Relaxed structures from a DFT study of the reaction O-H* + Sb(OEt)3 → O-Sb(OEt)2* + EtOH (first ligand exchange) on hydroxylated monoclinic HfO2(-111), with 2.3 terminal OH and 2.3 bridging OH per nm²

They can include metastable forms and reference structures, such as a clean host or a free molecule. Learned potentials proposed many of the starting structures, and made any amorphous part.

A slab (C6H27Hf36O81Sb), relaxed in r2SCAN+rVV10 with the first 45 atoms held:
151
Lattice="11.8704 0 0 -4.9449 11.0328 0 0 0 30" pbc="T T F"
H 5.751 0.775 6.004
H 0.148 4.439 6
H 6.411 8.122 6.001
O 6.536 0.742 6.556
O 0.933 4.409 6.553
O 7.196 8.091 6.554
H 7.313 2.317 6.789
H 1.708 5.995 6.787
H -3.897 9.674 6.787
O 7.827 3.063 7.194
O 2.221 6.74 7.193
O -3.384 10.418 7.194
O 10.59 0.437 7.717
O 4.985 4.115 7.717
O -0.62 7.793 7.717
O 4.18 0.523 7.891
O -1.425 4.201 7.891
O 4.84 7.878 7.891
O 1.743 1.992 8.309
Hf 9.5 2.307 8.263
O 8.008 5.67 8.308
Hf 3.895 5.984 8.263
O 2.403 9.348 8.307
Hf -1.71 9.662 8.263
Hf 6.26 0.164 8.485
O 8.253 0.694 8.528
Hf 3.756 2.563 8.468
Hf 0.655 3.841 8.484
O 2.648 4.372 8.528
Hf -1.849 6.241 8.467
Hf 6.92 7.519 8.484
O -2.957 8.05 8.527
Hf 4.416 9.918 8.467
Hf 0.508 0.409 8.787
Hf 6.774 4.087 8.787
Hf 1.168 7.764 8.787
O 5.817 2.116 9.188
O 0.213 5.793 9.187
O 6.478 9.47 9.187
O -0.556 2.245 9.378
O 5.71 5.923 9.378
O 0.104 9.6 9.378
O 8.502 3.201 9.728
O 2.897 6.879 9.728
O -2.708 10.556 9.728
O 3.696 2.767 10.434
O -1.907 6.451 10.44
O 4.367 10.118 10.433
O 6.612 0.151 10.787
O 1.003 3.833 10.788
O 7.283 7.505 10.8
O 0.207 0.297 10.94
O 6.467 3.972 10.936
O 0.863 7.656 10.947
Hf 5.489 1.978 11.293
Hf -0.126 5.666 11.315
Hf 6.159 9.328 11.295
Hf -0.269 2.28 11.538
Hf 6.001 5.955 11.54
O 4.22 0.417 11.608
O -1.387 4.087 11.613
O 4.888 7.767 11.619
Hf 0.388 9.638 11.577
O 9.623 1.677 11.67
Hf 8.509 3.488 11.748
O 4.018 5.358 11.665
Hf 2.906 7.165 11.742
O -1.582 9.039 11.697
Hf -2.691 10.856 11.749
Hf 8.363 0.116 11.974
Hf 2.75 3.802 11.981
Hf -2.825 7.457 12.015
O 1.762 1.806 12.344
O 2.449 9.147 12.332
O 8.027 5.458 12.351
O 7.226 1.944 12.513
O 1.626 5.632 12.513
O -3.959 9.308 12.518
O 4.548 3.007 12.847
O 5.22 10.362 12.842
O -1.065 6.649 12.887
O -0.287 2.541 13.575
O 5.967 6.189 13.573
O 0.422 9.938 13.594
O 8.791 3.496 13.906
O 3.19 7.197 13.914
O -2.406 10.944 13.933
O 2.416 3.676 14.076
O -3.218 7.29 14.105
O 3.102 11.013 14.074
Hf 1.464 1.701 14.497
Hf 7.723 5.341 14.497
Hf 2.143 9.032 14.459
O 6.258 8.746 14.735
O 5.585 1.398 14.782
Hf 7.579 1.916 14.789
Hf 4.489 3.23 14.805
O -0.008 5.066 14.813
Hf 1.971 5.614 14.815
Hf -3.611 9.287 14.751
Hf 5.162 10.561 14.802
Hf -1.145 6.874 14.915
O 0.244 0.097 15.008
Hf -1.276 3.453 15.04
O 6.506 3.76 15.031
Hf 5.007 7.145 15.028
O 0.911 7.468 15.074
Hf -0.642 10.865 15.117
O -1.526 8.918 15.155
O 9.654 1.567 15.429
O 4.056 5.253 15.417
O 3.245 1.726 15.574
O 9.49 5.264 15.57
O 3.931 9.014 15.564
O 0.411 2.703 16.117
O 6.68 6.397 16.1
O 1.183 10.056 16.069
H 0.94 3.449 16.498
H 7.208 7.165 16.451
H 1.676 10.853 16.456
O 7.318 1.252 16.729
O -3.814 8.669 16.682
O 1.754 5.016 16.762
H -2.967 8.469 17.097
H 8.153 1.192 17.204
H 2.598 4.939 17.215
O -1.218 7.336 17.258
O -0.987 10.433 17.308
H 2.097 0.283 17.393
H -2.691 6.008 17.721
H -0.451 4.844 17.912
Sb 0.083 8.773 17.929
C -2.061 11.02 18.09
H 3.825 1.914 18.174
C -1.847 6.457 18.243
C -0.891 5.402 18.739
H -2.468 10.26 18.755
C 3.404 1.177 18.859
H -2.218 7.074 19.061
H -0.062 5.844 19.298
H 2.589 1.645 19.415
H -1.416 4.711 19.402
H 4.179 0.874 19.566
O -0.886 8.845 19.659
H 0.896 9.215 20.689
C -0.189 9.143 20.862
H -0.518 10.125 21.222
H -0.115 7.106 21.568
C -0.473 8.082 21.903
H -1.546 8.008 22.083
H 0.02 8.326 22.846

A slab (C4H21Hf36O80Sb), relaxed in r2SCAN+rVV10 with the first 45 atoms held:
142
Lattice="11.8704 0 0 -4.9449 11.0328 0 0 0 30" pbc="T T F"
H 5.751 0.775 6.004
H 0.148 4.439 6
H 6.411 8.122 6.001
O 6.536 0.742 6.556
O 0.933 4.409 6.553
O 7.196 8.091 6.554
H 7.313 2.317 6.789
H 1.708 5.995 6.787
H -3.897 9.674 6.787
O 7.827 3.063 7.194
O 2.221 6.74 7.193
O -3.384 10.418 7.194
O 10.59 0.437 7.717
O 4.985 4.115 7.717
O -0.62 7.793 7.717
O 4.18 0.523 7.891
O -1.425 4.201 7.891
O 4.84 7.878 7.891
O 1.743 1.992 8.309
Hf 9.5 2.307 8.263
O 8.008 5.67 8.308
Hf 3.895 5.984 8.263
O 2.403 9.348 8.307
Hf -1.71 9.662 8.263
Hf 6.26 0.164 8.485
O 8.253 0.694 8.528
Hf 3.756 2.563 8.468
Hf 0.655 3.841 8.484
O 2.648 4.372 8.528
Hf -1.849 6.241 8.467
Hf 6.92 7.519 8.484
O -2.957 8.05 8.527
Hf 4.416 9.918 8.467
Hf 0.508 0.409 8.787
Hf 6.774 4.087 8.787
Hf 1.168 7.764 8.787
O 5.817 2.115 9.188
O 0.213 5.793 9.187
O 6.478 9.47 9.187
O -0.555 2.245 9.378
O 5.71 5.923 9.378
O 0.105 9.6 9.378
O 8.502 3.201 9.729
O 2.897 6.879 9.728
O -2.708 10.556 9.728
O 3.697 2.756 10.432
O -1.91 6.44 10.431
O 4.359 10.122 10.436
O 6.61 0.147 10.796
O 1.009 3.819 10.783
O 7.273 7.505 10.789
O 0.206 0.298 10.938
O 6.471 3.976 10.936
O 0.865 7.661 10.942
Hf 5.494 1.974 11.293
Hf -0.109 5.65 11.285
Hf 6.149 9.335 11.295
Hf -0.268 2.272 11.545
Hf 5.996 5.953 11.545
O 4.226 0.412 11.631
O -1.379 4.087 11.613
O 4.887 7.769 11.62
Hf 0.388 9.636 11.594
O 9.625 1.678 11.677
O 4.021 5.363 11.67
Hf 2.902 7.18 11.749
O -1.589 9.033 11.686
Hf 8.513 3.49 11.75
Hf -2.69 10.848 11.755
Hf 8.357 0.118 11.989
Hf 2.758 3.803 11.972
Hf -2.852 7.469 11.979
O 1.774 1.786 12.36
O 8.035 5.464 12.353
O 2.43 9.156 12.36
O 7.233 1.951 12.51
O 1.63 5.638 12.488
O -3.972 9.312 12.508
O 4.563 3.014 12.833
O -1.057 6.67 12.826
O 5.21 10.356 12.848
O -0.282 2.528 13.575
O 5.987 6.207 13.58
O 0.362 9.873 13.629
O 8.808 3.517 13.923
O 3.201 7.196 13.915
O 2.427 3.687 14.049
O -2.386 10.872 13.97
O -3.186 7.323 14.073
O 3.09 11.021 14.088
Hf 1.473 1.685 14.504
Hf 7.744 5.355 14.503
Hf 2.109 9.037 14.511
O 0.001 5.043 14.727
O 5.595 1.402 14.8
Hf 7.59 1.924 14.818
Hf 4.504 3.247 14.787
Hf 1.992 5.601 14.8
Hf -1.093 6.846 14.779
O 6.266 8.745 14.754
Hf -3.624 9.283 14.779
Hf 5.152 10.565 14.81
O 0.24 0.095 14.99
Hf -1.257 3.451 15.039
O 6.521 3.78 15.009
Hf 4.998 7.151 15.03
O 0.909 7.425 15.011
Hf -0.62 10.871 15.177
O 9.668 1.563 15.419
O 4.062 5.26 15.42
O -1.527 8.832 15.391
O 3.26 1.765 15.518
O -2.336 5.33 15.575
O 3.933 9.013 15.566
O 0.424 2.704 16.102
O 6.691 6.395 16.106
O 1.155 10.053 16.104
H 0.939 3.463 16.491
H 7.206 7.123 16.511
H 1.672 10.782 16.526
O 1.704 4.985 16.725
O -3.762 8.796 16.745
O 7.337 1.368 16.765
O -1.441 10.682 17.197
H 8.146 1.341 17.282
H 2.494 4.946 17.27
H 4.978 1.003 17.703
Sb -2.129 8.809 17.788
H 2.681 2.103 17.893
C 4.114 0.527 18.183
H -4.304 11.03 18.516
C 3.154 1.564 18.714
H 6.808 9.488 18.898
H -0.436 10.939 18.994
H 2.385 1.104 19.329
H 3.707 2.276 19.332
O -3.041 9.595 19.348
C -4.324 10.214 19.252
H 11.122 0.177 20.58
C -4.711 10.735 20.619
H 0.956 0.436 20.979
H 7.122 9.917 21.339
